## orthorhombic ZrRuP (010), 7.7 Å film
GGA-PBEsol results
vacuum work function: 4.18 eV

## Hg2Zn3S5 [R3m]
r²SCAN results
conduction-band effective mass: 0.13 m_e

## MgZnH4Se2O10 [P-1]
GGA-PBE results
remark: doubtful
direction-averaged hole mass m_h (harmonic mean): 2.686 m_e

## In2GaAlN4 [P3m1], Al-site Sn (Sn_Al), 1 in 4
SevenNet-0 (machine-learned potential) results
energy of substitution: 2.55 eV

## SnZnSe2 [R3m], 2D form, 2 layers
HSE06@PBE results
remark: doubtful
CBM depth below vacuum: 3.81 eV

## Ir4PdPtNi2Si8 [Cm]
GGA-PBE results
ρ: 10.34 g cm⁻³
average nearest-neighbor distance: 2.393 angstrom
unit-cell parameter a: 10.88 angstrom
lattice constant b: 6.910 angstrom
c: 8.105 angstrom
interaxial angle β in the conventional cell: 131.8 °

## MoSeTe [Cm], sheet, 3 layers
r2SCAN+rVV10 results
calculated VBM–CBM gap: 0.48 eV

## Al3GaAs2Sb2 [P3m1]
PET-MAD-S 1.6 (machine-learned potential) results
Voigt–Reuss–Hill shear modulus: 32.65 GPa
VRH-averaged elastic modulus E: 82.70 GPa
elastic tensor component C11: 104.1 GPa
elastic tensor component C12: 40.21 GPa
elastic tensor component C13: 28.58 GPa
elastic tensor component C33: 128.3 GPa

## Mo2S3Se [P2_1/m], 2D form, 2 layers
r2SCAN+rVV10 results
CBM depth below vacuum: 4.07 eV

## HfTiNi2Sn2 [Pmn21], (110) surface, 3.8 Å film
PET-OMat-S (machine-learned potential) results
surface energy σ: 1.73 J m⁻²

## Fe3PtNi2 [Cmmm], (100) surface, 7.3 Å film
GGA-PBE results
surface energy σ: 2.26 J m⁻²

## BaSrF4 [Pmn21], (100) surface, 6.0 Å film
HSE06@PBE results
CBM depth below vacuum: 1.11 eV

## Ti2NbN3 [I4/mmm]
DFT-LDA results
density of states within about 0.2 eV of the Fermi energy: 0.418 states/eV per atom

## rutile GeO2 (100) [P4_2/mnm], 8.8 Å film
PBE+D3(BJ) results
surface energy σ: 1.17 J m⁻²

## MgZnTe2 (11-20) [P3m1], 11.0 Å film
PBEsol+D3(BJ) results
ionization potential: 5.54 eV

## cubic ScN
r²SCAN results
ΔH_f: -2.20 eV atom⁻¹
measured: formation enthalpy -313.8 kJ/mol (298.15 K)

## wurtzite CdTe [P63mc], (10-10) surface, 8.1 Å film
r²SCAN results
surface energy σ: 0.23 J m⁻²

## Sn2PbSi [Pmm2]
GGA-PBE results
unit-cell parameter a: 4.519 angstrom
lattice constant b: 4.584 angstrom
c: 6.528 angstrom

## ZrTiSi4 [Amm2], neutral Si vacancy (V_Si) (site 4 of 4), 30-atom cell, from the pure elements
revPBE results
remark: doubtful: it includes the strain energy of another functional's geometry
E_form: 1.30 eV

## SnGe3Se4 [P2_1/m]
rev-vdW-DF2 results
ΔH_f: -0.29 eV atom⁻¹

## MoWS4 [P-6m2], neutral Mo vacancy (V_Mo), 24-atom cell
PBEsol0 results
remark: doubtful: the moment doesn't fit the electron count, so bands are partly filled on this k-mesh
total spin moment m_s of the cell: 1.5 Bohr magnetons
maximum local spin moment: 0.184 Bohr magnetons

## SiGe [Pm], Ge-site Sb (Sb_Ge) (site 4 of 6), 8.33% Sb
GGA-PBE results
unit-cell parameter a: 6.939 angstrom
lattice constant b: 3.989 angstrom
c: 9.732 angstrom
average of the 4 shortest interatomic distances from the doping site: 2.628 angstrom
relative change in mean atomic volume: 2.248 %

## InGa2P2As (010) [Imm2], 6.0 Å film
GGA-PBEsol results
surface energy σ: 0.78 J m⁻²

## Sb2STe2 (010) [C2/m], 8.3 Å film
revPBE+D3(BJ) results
ionization potential: 4.94 eV

## Al4GeO8 (001) [C2/m], 7.6 Å film
MACE-MPA-0 (machine-learned potential) results
surface energy σ: 1.14 J m⁻²

## CdSnO3, (0001) film, about 15 Å thick (on the ordered crystal's own axes), with Sr for the outermost Cd
HSE06@PBE results
calculated smallest direct gap: 3.227 eV

## SrZnPF (100) [P4/nmm], 6.1 Å film
PBE0@PBE results
calculated VBM–CBM gap: 2.21 eV

## YBr3 [C2/m], 2D form, 3 layers
r2SCAN+rVV10 results
CBM depth below vacuum: 3.51 eV

## AlBAs2 [C2/m]
GGA-PBE results
unit-cell parameter a: 12.61 angstrom
lattice constant b: 3.641 angstrom
c: 6.555 angstrom
ρ: 4.193 g cm⁻³
average nearest-neighbor distance: 2.107 angstrom
interaxial angle β in the conventional cell: 99.18 °

## orthorhombic MgSiN2 (010), 12.9 Å film
HSE06@PBE results
calculated VBM–CBM gap: 4.32 eV
measured: bulk MgSiN2 (Pna21): band gap 5.6 eV (X-ray emission and absorption)

## C16 Zr2Ni [I4/mcm], Hf substituting for Zr, 1 in 16
r²SCAN results
remark: doubtful: it includes the strain energy of another functional's geometry
energy of substitution: 0.00 eV

## scheelite HfGeO4 (001), 5.3 Å film
HSE06@PBE results
ionization potential: 8.69 eV